Relaxed structures from a DFT study of SiMe2(NMe2)2 adsorbed on fluorinated anatase TiO2(101), with 5.2 terminal F and 5.2 bridging F per nm²

They can include metastable forms and reference structures, such as a clean host or a free molecule. Learned potentials proposed many of the starting structures, and made any amorphous part.

A slab (C6F24H18N2O84SiTi48), relaxed in r2SCAN+rVV10 with the first 42 atoms held:
183
Lattice="11.3252 0 0 0 10.2475 0 0 0 36" pbc="T T F"
F 3.767 3.546 5.002
F 7.538 3.544 5.002
F 11.314 3.545 5
F 1.879 8.669 5.002
F 5.65 8.667 5.001
F 9.429 8.669 5.001
F 3.764 1.224 6.089
F 7.542 1.224 6.09
F 11.317 1.224 6.089
F 1.877 6.347 6.089
F 5.652 6.347 6.089
F 9.429 6.348 6.089
Ti 3.766 3.128 6.697
Ti 7.542 3.128 6.697
Ti 11.317 3.127 6.695
Ti 1.878 8.25 6.697
Ti 5.652 8.25 6.696
Ti 9.428 8.251 6.696
O 1.878 3.411 6.979
O 5.653 3.412 6.982
O 9.428 3.411 6.98
O 3.765 8.535 6.982
O 7.541 8.535 6.98
O 11.316 8.536 6.98
O 3.765 4.921 7.495
O 7.541 4.921 7.494
O 11.316 4.92 7.494
O 1.878 10.044 7.495
O 5.653 10.044 7.493
O 9.428 10.045 7.494
Ti 3.766 0.142 7.724
Ti 7.541 0.141 7.724
Ti 11.317 0.142 7.724
Ti 1.879 5.265 7.725
Ti 5.654 5.265 7.725
Ti 9.43 5.266 7.725
O 3.767 1.957 8.402
O 7.542 1.957 8.403
O 11.316 1.958 8.403
O 1.879 7.081 8.402
O 5.655 7.081 8.403
O 9.43 7.081 8.403
O 1.878 4.924 9.572
O 5.653 4.924 9.571
O 9.429 4.924 9.571
O 3.766 10.048 9.572
O 7.54 10.047 9.571
O 11.316 10.048 9.572
Ti 3.766 1.677 10.265
Ti 7.54 1.679 10.265
Ti 11.317 1.677 10.265
Ti 1.879 6.801 10.266
Ti 5.653 6.801 10.265
Ti 9.429 6.803 10.265
O 1.879 2.023 10.464
O 5.653 2.023 10.464
O 9.429 2.023 10.464
O 3.766 7.148 10.464
O 7.541 7.148 10.464
O 11.317 7.148 10.464
O 3.766 3.506 11.039
O 7.541 3.506 11.038
O 11.317 3.506 11.038
O 1.879 8.63 11.04
O 5.653 8.63 11.04
O 9.429 8.63 11.039
Ti 1.879 3.857 11.216
Ti 5.653 3.857 11.215
Ti 9.429 3.856 11.212
Ti 3.766 8.982 11.216
Ti 7.541 8.982 11.211
Ti 11.317 8.982 11.214
O 3.765 0.59 11.911
O 7.541 0.591 11.909
O 11.318 0.59 11.912
O 1.879 5.713 11.911
O 5.652 5.714 11.91
O 9.43 5.714 11.909
O 1.878 3.555 13.107
O 5.653 3.555 13.105
O 9.429 3.555 13.103
O 3.766 8.679 13.108
O 7.541 8.68 13.104
O 11.316 8.679 13.108
Ti 3.765 0.287 13.775
Ti 7.539 0.292 13.773
Ti 11.318 0.288 13.775
Ti 1.88 5.411 13.775
Ti 5.652 5.413 13.773
Ti 9.429 5.415 13.77
O 1.878 0.642 13.977
O 5.652 0.642 13.973
O 9.429 0.643 13.972
O 3.766 5.767 13.974
O 7.541 5.769 13.969
O 11.317 5.766 13.974
O 3.765 2.12 14.559
O 7.54 2.12 14.559
O 11.317 2.12 14.562
O 1.878 7.244 14.56
O 5.653 7.244 14.562
O 9.429 7.244 14.56
Ti 1.879 2.466 14.74
Ti 5.651 2.465 14.736
Ti 9.429 2.464 14.73
Ti 3.765 7.59 14.74
Ti 7.541 7.593 14.725
Ti 11.318 7.59 14.734
O 1.883 4.351 15.44
O 5.653 4.35 15.435
O 9.426 4.352 15.432
O 3.765 9.476 15.443
O 7.542 9.478 15.435
O 11.316 9.474 15.442
O 1.882 2.195 16.632
O 5.647 2.195 16.628
O 9.43 2.197 16.626
O 3.758 7.32 16.631
O 7.54 7.324 16.621
O 11.322 7.317 16.63
Ti 9.431 4.039 17.248
Ti 1.883 4.026 17.261
Ti 5.648 4.034 17.256
Ti 3.763 9.154 17.264
Ti 7.537 9.171 17.257
Ti 11.32 9.157 17.263
O 3.764 4.372 17.519
O 7.542 4.37 17.514
O 11.319 4.381 17.501
O 1.878 9.497 17.525
O 5.651 9.502 17.518
O 9.43 9.498 17.52
O 7.542 0.766 18.03
O 11.316 0.757 18.048
O 5.651 5.885 18.021
O 9.426 5.885 18.032
O 3.764 0.758 18.065
O 1.881 5.878 18.07
Ti 1.879 1.045 18.325
Ti 5.649 1.048 18.308
Ti 9.432 1.045 18.294
Ti 3.77 6.17 18.317
Ti 7.54 6.179 18.262
Ti 11.323 6.168 18.291
F 1.864 2.948 18.933
F 5.652 2.957 18.927
F 9.456 2.961 18.919
F 3.771 8.069 18.931
F 7.536 8.082 18.915
F 11.31 8.066 18.932
F 1.86 0.635 20.038
F 5.694 0.659 20.031
F 9.404 0.666 20.027
F 11.272 5.74 20.018
F 3.814 5.754 20.033
F 7.52 5.783 19.998
H 7.747 3.348 20.478
H 9.523 7.515 20.828
H 10.197 3.739 21.165
C 7.463 3.346 21.533
H 7.906 7.685 21.528
H 6.496 3.833 21.632
H 7.37 2.296 21.839
C 8.968 7.698 21.754
H 6.168 6.174 22.111
H 9.244 8.7 22.102
H 9.786 2.378 22.211
C 9.803 3.471 22.152
N 8.468 4 22.341
H 0.011 6.457 22.272
N 9.302 6.722 22.773
H 10.485 3.861 22.907
C 6.472 6.003 23.144
C 10.709 6.746 23.122
Si 8.233 5.457 23.298
H 10.998 7.763 23.415
H 5.802 5.253 23.569
H 6.322 6.931 23.7
H 10.916 6.078 23.958
C 8.689 5.015 25.049
H 9.64 4.489 25.131
H 7.921 4.357 25.463
H 8.743 5.908 25.677

A slab (C6F24H18N2O84SiTi48), relaxed in r2SCAN+rVV10 with the first 42 atoms held:
183
Lattice="11.3252 0 0 0 10.2475 0 0 0 36" pbc="T T F"
F 3.767 3.546 5.002
F 7.538 3.544 5.002
F 11.314 3.545 5
F 1.879 8.669 5.002
F 5.65 8.667 5.001
F 9.429 8.669 5.001
F 3.764 1.224 6.089
F 7.542 1.224 6.09
F 11.317 1.224 6.089
F 1.877 6.347 6.089
F 5.652 6.347 6.089
F 9.429 6.348 6.089
Ti 3.766 3.128 6.697
Ti 7.542 3.128 6.697
Ti 11.317 3.127 6.695
Ti 1.878 8.25 6.697
Ti 5.652 8.25 6.696
Ti 9.428 8.251 6.696
O 1.878 3.411 6.979
O 5.653 3.412 6.982
O 9.428 3.411 6.98
O 3.765 8.535 6.982
O 7.541 8.535 6.98
O 11.316 8.536 6.98
O 3.765 4.921 7.495
O 7.541 4.921 7.494
O 11.316 4.92 7.494
O 1.878 10.044 7.495
O 5.653 10.044 7.493
O 9.428 10.045 7.494
Ti 3.766 0.142 7.724
Ti 7.541 0.141 7.724
Ti 11.317 0.142 7.724
Ti 1.879 5.265 7.725
Ti 5.654 5.265 7.725
Ti 9.43 5.266 7.725
O 3.767 1.957 8.402
O 7.542 1.957 8.403
O 11.316 1.958 8.403
O 1.879 7.081 8.402
O 5.655 7.081 8.403
O 9.43 7.081 8.403
O 1.878 4.924 9.571
O 5.654 4.924 9.571
O 9.429 4.924 9.571
O 3.767 10.048 9.571
O 7.541 10.047 9.571
O 11.316 10.048 9.571
Ti 3.767 1.678 10.265
Ti 7.542 1.677 10.265
Ti 11.316 1.678 10.265
Ti 1.878 6.802 10.265
Ti 5.655 6.802 10.266
Ti 9.429 6.801 10.266
O 1.879 2.024 10.464
O 5.654 2.023 10.464
O 9.429 2.023 10.465
O 3.767 7.147 10.464
O 7.542 7.147 10.465
O 11.317 7.147 10.464
O 3.766 3.507 11.037
O 7.541 3.507 11.038
O 11.316 3.507 11.038
O 1.879 8.63 11.037
O 5.654 8.63 11.038
O 9.429 8.63 11.038
Ti 1.879 3.857 11.215
Ti 5.654 3.858 11.214
Ti 9.429 3.857 11.216
Ti 3.767 8.981 11.213
Ti 7.542 8.982 11.216
Ti 11.316 8.982 11.214
O 3.766 0.591 11.909
O 7.542 0.59 11.91
O 11.316 0.59 11.91
O 1.879 5.714 11.91
O 5.655 5.714 11.91
O 9.429 5.714 11.911
O 1.879 3.555 13.104
O 5.653 3.555 13.104
O 9.429 3.555 13.105
O 3.767 8.68 13.103
O 7.542 8.679 13.106
O 11.317 8.679 13.105
Ti 3.766 0.291 13.771
Ti 7.542 0.288 13.774
Ti 11.316 0.289 13.773
Ti 1.878 5.413 13.774
Ti 5.656 5.413 13.774
Ti 9.429 5.411 13.775
O 1.879 0.644 13.972
O 5.654 0.643 13.972
O 9.429 0.641 13.975
O 3.767 5.766 13.973
O 7.542 5.766 13.975
O 11.317 5.767 13.974
O 3.766 2.121 14.559
O 7.542 2.12 14.557
O 11.316 2.121 14.558
O 1.879 7.244 14.558
O 5.655 7.244 14.557
O 9.43 7.245 14.559
Ti 1.878 2.467 14.735
Ti 5.655 2.466 14.733
Ti 9.429 2.464 14.739
Ti 3.767 7.589 14.731
Ti 7.543 7.59 14.739
Ti 11.316 7.591 14.735
O 9.43 4.35 15.439
O 1.877 4.351 15.436
O 5.657 4.35 15.436
O 3.765 9.477 15.434
O 7.54 9.476 15.44
O 11.319 9.476 15.438
O 1.876 2.196 16.627
O 5.658 2.194 16.625
O 9.428 2.193 16.627
O 3.768 7.321 16.622
O 7.544 7.32 16.627
O 11.316 7.321 16.627
Ti 1.878 4.037 17.259
Ti 5.66 4.034 17.259
Ti 9.427 4.025 17.26
Ti 3.766 9.166 17.253
Ti 7.543 9.157 17.261
Ti 11.314 9.163 17.26
O 3.768 4.376 17.505
O 7.543 4.372 17.514
O 11.315 4.374 17.514
O 1.878 9.5 17.521
O 5.654 9.5 17.517
O 9.428 9.5 17.516
O 3.766 0.762 18.035
O 11.317 0.76 18.05
O 1.879 5.886 18.037
O 5.657 5.883 18.04
O 9.429 5.881 18.046
O 7.541 0.759 18.052
Ti 9.428 1.044 18.323
Ti 1.878 1.054 18.3
Ti 5.655 1.052 18.298
Ti 3.769 6.167 18.284
Ti 7.544 6.17 18.31
Ti 11.309 6.169 18.293
F 9.43 2.943 18.928
F 1.883 2.957 18.923
F 5.65 2.952 18.922
F 3.769 8.077 18.917
F 7.539 8.07 18.927
F 11.311 8.077 18.923
F 5.633 0.643 20.023
F 9.432 0.621 20.032
F 1.897 0.656 20.028
F 7.54 5.748 20.024
F 0.015 5.776 20.021
F 3.765 5.762 20.011
H 1.728 7.581 20.631
H 5.221 8.583 20.845
H 2.658 8.974 21.213
H 5.858 7.003 21.303
C 2.055 8.123 21.522
C 5.588 7.99 21.683
H 1.894 5.454 21.83
H 1.149 8.501 22.016
H 6.5 8.466 22.055
H 5.074 0.255 22.337
N 2.799 7.245 22.393
H 3.391 0.759 22.546
C 2.103 6.032 22.737
Si 4.336 7.801 23.025
C 4.276 0.365 23.067
H 1.133 6.254 23.203
H 2.694 5.421 23.416
N 3.995 9.354 23.729
H 4.582 1.114 23.807
H 5.057 5.613 23.894
C 4.881 6.598 24.333
H 2.01 9.821 24.293
C 2.955 9.469 24.73
H 5.827 6.94 24.758
H 4.168 6.483 25.15
H 2.769 8.506 25.209
H 3.249 10.187 25.503
